First-principles data

r2SCAN+rVV10 run on DySi3O (P-3m1, #164), temperature: 300 finished: κph ∥ c (300 K, BTE, r2SCAN) = 4.94 W/m·K
Boltzmann equation in r2SCAN, with Zn's mass set to 24.3 run on ZnPd3O7 (R-3, #148), temperature: 300, mass of: Zn, mass: 24.3 finished: coherence fraction κC/(κP + κC) at room temperature from r2SCAN BTE calculations with one element's mass modified = 1.00 %, four-phonon contribution to the total scattering rate of heat-carrying phonons at room temperature with one element's mass modified (BTE, r2SCAN) = 7.0 %, phonon MFP at 50% κL accumulation at room temperature from the r2SCAN BTE with the atomic mass of one element modified = 257.0 nm, κph,a (300 K, r2SCAN BTE, modified mass for one atomic species) = 67.08 W/m·K, b-direction κph at room temperature from the Peierls–Boltzmann equation at the r²SCAN level, with one element assigned a different atomic mass = 67.08 W/m·K, r²SCAN Boltzmann transport lattice thermal conductivity κ_lat along c at room temperature with an artificial mass for one element = 10.11 W/m·K
r2SCAN+rVV10 run on CaAgBiTe3 (R3m, #160) finished: formation energy per atom = -0.73 eV per atom
Boltzmann equation in PET-OMat, on a structure that the potential relaxed and DFT didn't run on FeOF (P-6m2), temperature: 300, grain: 50 finished: mean LTC in 50 nm grains at room temperature from Boltzmann transport calculations using a machine-learned force field = 9.74 W/m·K
r2SCAN run on (11-20)-oriented ZrNb8 surface (P-31m, #162) finished: electron work function = 4.14 eV
r2SCAN run on BaRe2Os2B4 (P-4, #81) finished: incompressibility = 238 GPa
r2SCAN run on Ta3Al2C (P4132, #213) finished: average volume per atom = 14.7 A^3/atom
r2SCAN run on Lu2ZnS4 (P63mc, #186) finished: incompressibility = 75 GPa
r2SCAN run on Mg11Cu2Sb8 (P-1) finished: net spin moment = 0.00 μB per atom
r2SCAN+rVV10 run on (10-2)-oriented MgBe4S5 surface (P21, #4) finished: surface energy σ = 0.71 J m-2
r2SCAN run on Pt2SeI2 (I41/amd, #141) finished: formation energy per atom = -0.25 eV per atom
r2SCAN+rVV10 run on Zn2GeP2Te (I-4m2, #119) finished: D_calc = 4.89 g cm⁻³, energy relative to competing phases = 66 meV per atom, E_coh = 3.14 eV per atom
HSE06 run on Pb2ThZrO6 (Pmma, #51) finished: calculated band gap = 3.47 eV
r2SCAN run on ordered Ga1.25Al1.75O4 (R3m, #160) finished: formation energy per atom = -2.71 eV per atom
r2SCAN with the gap of HSE06, with independent particles run on TaVIr2Ge2 (I-42d, #122) finished: film extinction coefficient at 365 nm = 2.55, index of refraction of the film at 365 nm = 3.50
r2SCAN run on Mg9Si5 (P63/m, #176) finished: average volume per atom = 19.4 A^3/atom
SCAN run on Zr3Nb3O3N7 (Cm, #8) finished: average volume per atom = 13.5 A^3/atom
at 0 K, the Pockels tensor run on V2Mo2O11 (R-3m) finished: largest clamped electro-optic coefficient = 0.00 pm/V, clamped n³r/ε in the optimal direction (ε parallel to the applied field) = 0.00 pm/V, maximum clamped electro-optic figure of merit n³r = 0.00 pm/V
phonons alone in r2SCAN, at 300 K run on CaZn2Al2Ge2 (P-3m1, #164) finished: electron MFP at room temperature from r²SCAN = 12.2 nm
r2SCAN run on (11-20)-oriented VFe2Al3 surface (P-3m1, #164) finished: electron work function = 4.40 eV
r2SCAN run on GdAsO (Amm2, #38) finished: D_calc = 7.20 g cm⁻³, E_coh = 5.72 eV per atom, density of states at the Fermi level = 0.146 per eV per atom
r2SCAN, at 300 K with vibrations run on Tm2BeB3C2 (Pmc21) finished: equilibrium volume at room temperature (r2SCAN + phonons) = 10.77 A^3/atom
HSE06 run on Au2SiO3 (Cmcm, #63) finished: formation energy per atom = -1.28 eV per atom
r2SCAN run on DySc2Ru2Ir (P4/mmm, #123) finished: D_calc = 10.37 g cm⁻³, energy relative to competing phases = 40 meV per atom, density of states at the Fermi level = 0.44 per eV per atom
r2SCAN run on Mg3InB4 (P-6m2, #187) finished: formation energy per atom = -0.15 eV per atom
r2SCAN+U run on LiZnCr(PO4)2 (P3, #143) finished: incompressibility = 125 GPa
r2SCAN run on (01-15)-oriented ordered Hf0.75Ti0.25N surface (R-3m, #166) finished: surface energy σ = 1.89 J m-2
phonons alone in PBEsol, with the spins held in order, at 300 K run on V2Fe6Co (I4/mmm, #139) finished: electron-phonon resistivity ρe-ph at room temperature = 22.51 μΩ-cm, phonon-limited electron mean free path at room temperature = 10.3 nm
r2SCAN run on SrCu9Zn4 (I4/mcm, #140) finished: shear modulus = 37 GPa, elastic modulus = 99 GPa
r2SCAN run on (112)-oriented Mg4AuGaSi surface (P4/mmm, #123) finished: electron work function = 4.04 eV
r2SCAN run on KMn2As2 (I4/mmm, #139) finished: formation energy per atom = -0.62 eV per atom
the Boltzmann equation for a metal (on r2SCAN's electron-phonon coupling, with PBEsol's spin-orbit correction) run on Ta3W4B2 (Cmmm, #65), spin-orbit: if heavy finished: intrinsic (phonon-limited) resistivity ρe-ph at room temperature (r²SCAN plus SOC correction, if any) = 13.61 μΩ-cm, phonon-limited resistivity along the most conductive direction at room temperature = 11.49 μΩ-cm, maximum-to-minimum directional resistivity ratio = 1.63, electron λ_mfp (300 K, r2SCAN, any SOC correction applied) = 20.4 nm, Drude relaxation time at room temperature (r2SCAN, with any spin-orbit correction) = 25.1 fs, electrical resistivity of a square nanowire 8 nm wide at room temperature (r2SCAN, with any SOC correction) = 37.9 μΩ-cm